First-principles data

HfO2 [Pca21], complex formed by Al substituting for Hf and an O vacancy defect, q = 0, S = 1/2, 4-fold coordinated O site with a mean Hf–O distance of 2.18 Å, approximate C1 symmetry by DD-PBE0 on HSE06 geometries (remark: the electron may be partly the host's own) => total net spin on aluminum atoms 0.00 electrons, total net spin on hafnium atoms 0.67 electrons, total net spin on oxygen atoms 0.33 electrons
non-crystalline In-Ga oxide of metal composition In:Ga = 1:2, mean spectrum of 8 random O atoms, quenched sample no. 7, free of defects, convolved with a 1 eV broadening function, energies calibrated on the observed peak of ZnO by r2SCAN with half a core hole (remark: such values missed their lab check; a learned potential made the glass) => O K-edge absorption threshold (taken at a cross-section of 0.25 Mb) 532.50 eV, E_centroid (O K-edge XAS, 528–548 eV) 539.16 eV, O K-edge XANES peak energy (peak 1 of 2) 535.1 eV, position of the 2nd of 2 oxygen K-edge absorption peaks 538.3 eV